Computed values

Compound & Space group & Case & Method & Calculated Kane energy of the transition across the least direct gap [eV] \\
\hline
SrLiB$_{3}$S$_{6}$ & #9 & - & r²SCAN & 0.05 \\
CuKO & #139 & - & r²SCAN & 0.00 \\
AlLiC & #216 & - & r²SCAN & 9.87 \\
ScOBr (scandium oxybromide) & #59 & - & r²SCAN & 0.21 \\
CdNa$_{2}$Te$_{2}$ & #72 & - & r2SCAN+rVV10 & 3.12 \\
SbOBr & Pcca & - & r²SCAN & 0.00 \\
NbBr5 & C2/m & - & r2SCAN+D4 & 0.00 \\
Sr$_{4}$NaB$_{3}$N$_{6}$ & #229 & gap: HSE06, wavelength: 589, thickness: 500 & r²SCAN & 0.00 \\